Computed values

Within DFT (r2SCAN), a neutral vacant Au site (VAu) in Pd5AuIn2 (No. 139) (32-atom host supercell) is found to have a mean outward shift of the defect site's first shell of neighbours of -0.050 Å and a largest shift of a host atom of 0.095 Å.
Within DFT (r2SCAN), a neutral Ag vacancy (next to 2 Ag, 2 Au and 8 Pd) in Pd4Au2Ag (P1) (28-atom cell) is found to have a mean outward shift of the defect site's first shell of neighbours of -0.044 Å and a largest shift of a host atom of 0.070 Å.
A neutral vacant F site (VF) in Cs2CaMnF6 (No. 225) (30-atom host supercell) was studied in DFT (r2SCAN), where its mean outward shift of the defect site's first shell of neighbours equals -0.012 Å and its largest shift of a host atom equals 0.050 Å.
A neutral Ti vacancy in Ti2FeIr2CuAl2 (P-4m2) (32-atom cell) was studied in DFT (r2SCAN), where its mean outward shift of the defect site's first shell of neighbours equals -0.046 Å and its largest shift of a host atom equals 0.288 Å.
A neutral vacant Zn site (VZn) (site 1 of 5) in MgZn5SSe5 (No. 8) (36-atom host supercell) was studied in DFT (r2SCAN), where its mean outward shift of the defect site's first shell of neighbours equals -0.093 Å and its largest shift of a host atom equals 0.157 Å.
A neutral vacant Ge site (VGe) in Nb5BGe3 (No. 193) (36-atom host supercell) was studied in DFT (r2SCAN), where its mean outward shift of the defect site's first shell of neighbours equals -0.034 Å and its largest shift of a host atom equals 0.076 Å.
Within DFT (r2SCAN), a neutral P antisite on the In site (PIn) (site 1 of 2) in ordered In0.5Ga0.5P (No. 115) (32-atom host supercell) (remark: doubtful: the cell, or its vacuum, may be too small for this result) is found to have a mean outward shift of the defect site's first shell of neighbours of -0.128 Å and a largest shift of a host atom of 0.424 Å.
Within DFT-PBEsol, a neutral Te vacancy (site 2 of 2) in Co2PdNiTe6 (R3) (30-atom cell) is found to have a mean outward shift of the defect site's first shell of neighbours of 0.115 Å and a largest shift of a host atom of 0.230 Å.
A neutral Pt antisite on the Mo site (PtMo) in Ti3Mo2Pt (No. 123) (24-atom host supercell) was studied in DFT (r2SCAN), where its mean outward shift of the defect site's first shell of neighbours equals 0.022 Å and its largest shift of a host atom equals 0.043 Å.
A neutral Al antisite on the In site (AlIn) (site 4 of 4) in ordered In0.625Al0.375As (No. 16) (32-atom host supercell) was studied in DFT (r2SCAN), where its mean outward shift of the defect site's first shell of neighbours equals -0.135 Å and its largest shift of a host atom equals 0.137 Å.
Within hybrid DFT (HSE06), a neutral S vacancy in LiAgAl2S4 (I-42m) (40-atom cell) is found to have a mean outward shift of the defect site's first shell of neighbours of -0.381 Å and a largest shift of a host atom of 1.441 Å.
A neutral vacant Cu site (VCu) (site 1 of 6) in Ag2Cu3In (No. 156) (48-atom host supercell) was studied in DFT (r2SCAN), where its mean outward shift of the defect site's first shell of neighbours equals -0.098 Å and its largest shift of a host atom equals 0.513 Å.
Within DFT (r2SCAN), a neutral Mg vacancy (next to 3 Se and 1 Te) in Mg2Cd3Se2Te3 (Cm) (30-atom cell) is found to have a mean outward shift of the defect site's first shell of neighbours of -0.069 Å and a largest shift of a host atom of 0.242 Å.
Within DFT-PBEsol, a neutral Sb-on-Ni antisite in YbNiSb (F-43m) (24-atom cell) is found to have a mean outward shift of the defect site's first shell of neighbours of 0.227 Å and a largest shift of a host atom of 0.291 Å.
A neutral vacant Hf site (VHf) (next to 2 B and 3 N) in Hf4BN2 (No. 63) (42-atom host supercell) was studied in DFT (r2SCAN), where its mean outward shift of the defect site's first shell of neighbours equals 0.138 Å and its largest shift of a host atom equals 0.262 Å.
Within DFT (r2SCAN), a neutral Ge antisite on the Pd site (GePd) in SrPdRhGe2 (No. 119) (25-atom host supercell) is found to have a mean outward shift of the defect site's first shell of neighbours of 0.038 Å and a largest shift of a host atom of 0.072 Å.
A neutral Ta vacancy in TaNb2Si2 (P4/mbm) (30-atom cell) was studied in DFT (r2SCAN), where its mean outward shift of the defect site's first shell of neighbours equals -0.101 Å and its largest shift of a host atom equals 0.107 Å.
Within DFT (r2SCAN), a neutral Ag antisite on the Zn site (AgZn) (next to 4 Ag, 4 Rh and 6 Zn) in Rh2AgZn3 (No. 123) (24-atom host supercell) is found to have a mean outward shift of the defect site's first shell of neighbours of 0.033 Å and a largest shift of a host atom of 0.094 Å.
Within DFT (r2SCAN), a neutral vacant Rh site (VRh) (next to 4 Ga and 4 Sc) in ScRh4Ga3 (No. 47) (32-atom host supercell) is found to have a mean outward shift of the defect site's first shell of neighbours of -0.065 Å and a largest shift of a host atom of 0.094 Å.
A neutral vacant P site (VP) (site 2 of 2) in ordered TaAs0.4P0.6 (No. 187) (30-atom host supercell) was studied in DFT (r2SCAN), where its mean outward shift of the defect site's first shell of neighbours equals 0.002 Å and its largest shift of a host atom equals 0.042 Å.
Within DFT (r2SCAN), a neutral vacant Sn site (VSn) in ScZr3Sn2 (No. 115) (24-atom host supercell) is found to have a mean outward shift of the defect site's first shell of neighbours of -0.040 Å and a largest shift of a host atom of 0.245 Å.
Within DFT (r2SCAN), a neutral Y antisite on the Zn site (YZn) in YHf2Zn6 (No. 191) (27-atom host supercell) is found to have a mean outward shift of the defect site's first shell of neighbours of 0.149 Å and a largest shift of a host atom of 0.203 Å.
Within DFT (r2SCAN), a neutral Ga antisite on the As site (GaAs) (site 7 of 8) in ordered Ga0.25Al0.75As (No. 156) (64-atom host supercell) is found to have a mean outward shift of the defect site's first shell of neighbours of 0.058 Å and a largest shift of a host atom of 0.100 Å.
A neutral Au antisite on the U site (AuU) in UAu2Al2 (No. 67) (30-atom host supercell) was studied in DFT-PBEsol (remark: not the ground state), where its mean outward shift of the defect site's first shell of neighbours equals 0.010 Å and its largest shift of a host atom equals 0.185 Å.
A neutral vacant Se site (VSe) (next to 3 Co and 1 Fe) in CuFeCo4Se8 (No. 119) (28-atom host supercell) was studied in DFT (r2SCAN) (remark: not the ground state), where its mean outward shift of the defect site's first shell of neighbours equals 0.124 Å and its largest shift of a host atom equals 0.195 Å.
Within DFT (r2SCAN), a neutral vacant vanadium site (Va_V) (8-fold site) in V3Au2 (No. 139) (25-atom host supercell) is found to have a mean outward shift of the defect site's first shell of neighbours of -0.074 Å and a largest shift of a host atom of 0.081 Å.
A neutral Sc-on-Zr antisite in Sc4ZrCu (P4/mmm) (24-atom cell) was studied in DFT (r2SCAN), where its mean outward shift of the defect site's first shell of neighbours equals 0.013 Å and its largest shift of a host atom equals 0.019 Å.
A neutral Bi antisite on the Ti site (BiTi) in CuTi2Bi3 (No. 115) (24-atom host supercell) was studied in DFT (r2SCAN), where its mean outward shift of the defect site's first shell of neighbours equals 0.213 Å and its largest shift of a host atom equals 0.354 Å.
Within DFT (r2SCAN), a neutral Cr vacancy in Mo2CrPtN (P4/mmm) (30-atom cell) (remark: doubtful) is found to have a mean outward shift of the defect site's first shell of neighbours of -0.192 Å and a largest shift of a host atom of 0.192 Å.
A neutral vacant Ti site (VTi) (site 3 of 3) in RbTi5Se8 (No. 12) (28-atom host supercell) was studied in DFT (r2SCAN), where its mean outward shift of the defect site's first shell of neighbours equals -0.001 Å and its largest shift of a host atom equals 0.113 Å.
A neutral vacant Al site (VAl) in Ga2AlPSb2 (No. 119) (30-atom host supercell) was studied in DFT (r2SCAN), where its mean outward shift of the defect site's first shell of neighbours equals -0.344 Å and its largest shift of a host atom equals 0.384 Å.
A neutral Si vacancy in BaCoSi (P4/nmm) (24-atom cell) was studied in DFT-PBEsol, where its mean outward shift of the defect site's first shell of neighbours equals -0.087 Å and its largest shift of a host atom equals 0.142 Å.